Simulation summary

[r2SCAN meta-GGA] L12 TaCo3, substitutional Bi impurity at the Ta site, 1-in-8 replacement: substitution energy E_sub = 3.28 eV